Simulation summary

antipolar orthorhombic (Pbca) HfO2 with Lu on 6.25% of the cation sites and compensating vacancies on 1.56% of the O sites, clamped to the polar phase's (111) plane at 0% biaxial strain, in its own lowest orientation, one quasi-random Hf30Lu2O63 cell
functional: HSE06 on r²SCAN+rVV10 geometries
remark: not checked against measurements
HOMO offset relative to the polar Pca2_1 film, with levels aligned at the anions: -0.10 eV
CBM relative to the polar Pca21 film's CBM, anion-aligned: 0.02 eV

antipolar orthorhombic (Pbca) Hf0.5Zr0.5O2 with Ba on 6.25% of the cation sites and compensating vacancies on 3.12% of the O sites, clamped to the polar phase's (111) plane at 0% biaxial strain, in its own lowest orientation, one quasi-random Hf15Zr15Ba2O62 cell
functional: HSE06 on r²SCAN+rVV10 geometries
remark: not checked against measurements
HOMO offset relative to the polar Pca2_1 film, with levels aligned at the anions: -0.12 eV
CBM relative to the polar Pca21 film's CBM, anion-aligned: 0.05 eV

Y-doped antipolar orthorhombic Pbca HfO2 with 6.25% Y on the cation sites and 1.56% charge-compensating O vacancies on the O sites, on a (001) polar-phase template at +2% epitaxial strain, in its own energetically favored orientation, one Hf30Y2O63 quasirandom configuration
functional: HSE06 on r²SCAN+rVV10 geometries
remark: not checked against measurements
HOMO offset relative to the polar Pca2_1 film, with levels aligned at the anions: -0.07 eV
CBM relative to the polar Pca21 film's CBM, anion-aligned: 0.46 eV

tetragonal (P42/nmc) Hf0.5Zr0.5O2 co-doped with 6.25 at.% La and 6.25 at.% Ta (cation basis), on a (001) polar-phase template at -2% epitaxial strain, in its own energetically favored orientation, one Hf14Zr14La2Ta2O64 quasirandom configuration
functional: HSE06 on r²SCAN+rVV10 geometries
remark: not checked against measurements
HOMO offset relative to the polar Pca2_1 film, with levels aligned at the anions: -0.14 eV
CBM relative to the polar Pca21 film's CBM, anion-aligned: 0.05 eV

polar orthorhombic (Pca21) Hf0.5Zr0.5O2, clamped to the polar phase's (101) plane at -1% biaxial strain, in its own lowest orientation, one quasi-random Hf16Zr16O64 cell
functional: HSE06 on r²SCAN+rVV10 geometries
remark: not checked against measurements
HOMO offset relative to the polar Pca2_1 film, with levels aligned at the anions: 0.00 eV
CBM relative to the polar Pca21 film's CBM, anion-aligned: 0.00 eV

HfO2 (Pca2₁) doped with Ti at 6.25% of the cation sublattice, on a (001) polar-phase template at +1% epitaxial strain, in its own energetically favored orientation, one Hf30Ti2O64 quasirandom configuration
functional: HSE06 on r²SCAN+rVV10 geometries
remark: not checked against measurements
HOMO offset relative to the polar Pca2_1 film, with levels aligned at the anions: -0.01 eV
CBM relative to the polar Pca21 film's CBM, anion-aligned: 0.01 eV

Gd-doped antipolar orthorhombic Pbca Hf0.5Zr0.5O2 with 12.5% Gd on the cation sites and 3.12% charge-compensating O vacancies on the O sites, on a (111) polar-phase template at +2% epitaxial strain, in its own energetically favored orientation, one Hf14Zr14Gd4O62 quasirandom configuration
functional: HSE06 on r²SCAN+rVV10 geometries
remark: not checked against measurements; the polar phase is strongly distorted; 4f levels left out
HOMO offset relative to the polar Pca2_1 film, with levels aligned at the anions: -0.08 eV
CBM relative to the polar Pca21 film's CBM, anion-aligned: 0.02 eV

polar orthorhombic (Pca21) Hf0.5Zr0.5O2 with Y on 12.5% of the cation sites and compensating vacancies on 3.12% of the O sites, clamped to the polar phase's (111) plane at 0% biaxial strain, in its own lowest orientation, one quasi-random Hf14Zr14Y4O62 cell
functional: HSE06 on r²SCAN+rVV10 geometries
remark: not checked against measurements
HOMO offset relative to the polar Pca2_1 film, with levels aligned at the anions: 0.00 eV
CBM relative to the polar Pca21 film's CBM, anion-aligned: 0.00 eV